Calculated properties

Calculations on ThAgSn2 in I4/mmm with DFT-r2SCAN yield a mean atomic volume of 25.5 Å^3/atom.